Calculated properties

When an In atom (bonded to 6 O; 3.31 Å from the defect) at interstitial H (charge -1; as H on metal; nearest metals Zn at 1.7 Å, In at 1.8 Å, Ga at 2.5 Å, Zn at 3.3 Å and Zn at 3.3 Å) in non-crystalline InGaZnO$_4$ formed by cooling at 270 kelvin per picosecond is calculated with HSE06 on r2SCAN geometries (remark: such values missed their lab check, which had only other elements; a learned potential made the glass; usually not the lowest form at this charge), the indium-115 quadrupolar coupling C_Q is -156 MHz.
We ran HSE06 on r2SCAN geometries on an In atom (bonded to 5 O; 3.18 Å from the defect) at an O vacancy (charge +2; the missing O was bonded to 4 In; nearest metals In at 2.0 Å, In at 2.4 Å, In at 2.5 Å, In at 2.7 Å and In at 3.2 Å) in amorphous In2O3 (remark: such values missed their lab check, which had only other elements; a learned potential made the glass; includes a lasting rearrangement of the glass) and found that its indium-115 quadrupolar coupling C_Q is 173 MHz.
When an In atom (bonded to 5 O; 2.56 Å from the defect) at interstitial H (charge +1; as a hydroxyl; nearest metals Ga at 2.4 Å, In at 2.6 Å, In at 2.7 Å, In at 2.9 Å and In at 3.0 Å) in amorphous In-Ga-Zn oxide (In:Ga:Zn = 1:2:1) is calculated with r2SCAN (remark: such values missed their lab check, which had only other elements; a learned potential made the glass), the indium-115 quadrupolar coupling C_Q is -276 MHz and the η (EFG) is 0.53.
When an In atom (bonded to 5 O at 2.09 to 2.48 Å) in amorphous multicomponent oxide with In, Ga and Zn cations in a mole ratio of 5:1:6 (quenched structure 4, no defects) is calculated with r2SCAN with semicore states (remark: such values missed their lab check, which had only other elements; a learned potential made the glass), the indium-115 quadrupolar coupling C_Q is 217 MHz.
When an In atom (bonded to 6 O; 3.64 Å from the defect) at an O vacancy holding one H (charge +1; as H on metal; the missing O was bonded to 3 In and 1 Zn; nearest metals Zn at 1.9 Å, In at 2.1 Å, In at 2.2 Å, In at 2.4 Å and In at 3.6 Å) in amorphous multicomponent oxide with In, Ga and Zn cations in a mole ratio of 4:1:1 is calculated with LAK on r2SCAN geometries (remark: such values missed their lab check, which had only other elements; a learned potential made the glass; the sign means little, as η is near 1), the indium-115 quadrupolar coupling C_Q is 113 MHz.
We ran HSE06 on r2SCAN geometries on an In atom (bonded to 5 O at 2.02 to 2.36 Å) in amorphous multicomponent oxide with In, Ga and Zn cations in a mole ratio of 5:1:3 (quenched structure 3, no defects) (remark: such values missed their lab check, which had only other elements; a learned potential made the glass) and found that its indium-115 quadrupolar coupling C_Q is 212 MHz.
We ran LAK on r2SCAN geometries on an In atom (bonded to 6 O at 2.10 to 2.27 Å) in amorphous ternary oxide containing indium and gallium in a mole ratio of 1 to 1 (quenched structure 1, no defects) (remark: such values missed their lab check, which had only other elements; a learned potential made the glass) and found that its indium-115 quadrupolar coupling C_Q is 181 MHz.
We ran HSE06 on r2SCAN geometries on an In atom (with a share of the trapped electrons; neighbours O at 2.16, 2.17, 2.23, 2.28 and 2.31 Å; nearest metal Ga at 2.87 Å; 2.14 Å from the defect) at an O vacancy (charge 0; the missing O was bonded to 2 In, 1 Ga and 1 Zn; nearest metals Ga at 1.7 Å, In at 2.1 Å, In at 2.4 Å, Zn at 2.7 Å and Zn at 2.9 Å) in amorphous multicomponent oxide with In, Ga and Zn cations in a mole ratio of 2:1:3 (remark: such values missed their lab check, which had only other elements; a learned potential made the glass; it may ionize in a larger cell) and found that its indium-115 quadrupolar coupling C_Q is 233 MHz and its η (EFG) is 0.25.
When an In atom (bonded to 6 O at 2.13 to 2.33 Å) in amorphous In-Ga-Zn oxide (In:Ga:Zn = 2:2:1) (defect-free, quenched sample 1) is calculated with r2SCAN (remark: such values missed their lab check, which had only other elements; a learned potential made the glass; the sign means little, as η is near 1), the indium-115 quadrupolar coupling C_Q is -144 MHz and the η (EFG) is 0.96.
When an In atom (bonded to 6 O; 3.54 Å from the defect) at interstitial H (charge +1; as a hydroxyl; nearest metals In at 2.6 Å, In at 2.7 Å, In at 2.9 Å, In at 3.0 Å and In at 3.2 Å) in amorphous In-Zn oxide (In:Zn = 5:1) is calculated with r2SCAN (remark: such values missed their lab check, which had only other elements; a learned potential made the glass), the indium-115 quadrupolar coupling C_Q is 227 MHz and the η (EFG) is 0.27.
We ran HSE06 on r2SCAN geometries on an In atom (bonded to 5 O at 2.02 to 2.23 Å) in amorphous multicomponent oxide with In, Ga and Zn cations in a mole ratio of 4:2:3 (quenched structure 5, no defects) (remark: such values missed their lab check, which had only other elements; a learned potential made the glass) and found that its indium-115 quadrupolar coupling C_Q is -254 MHz.
We ran LAK on r2SCAN geometries on an In atom (bonded to 6 O; to 5 O without the defect; 2.63 Å from the defect) at interstitial H (charge -1; as a hydroxyl; nearest metals Zn at 2.3 Å, Zn at 2.4 Å, Ga at 2.5 Å, Ga at 2.6 Å and In at 2.6 Å) in amorphous In-Ga-Zn oxide (In:Ga:Zn = 3:1:1) (remark: such values missed their lab check, which had only other elements; a learned potential made the glass; it may ionize in a larger cell; metals trap two of the electrons, and in HSE06 such forms are almost never as stable as charge +1) and found that its indium-115 quadrupolar coupling C_Q is 175 MHz.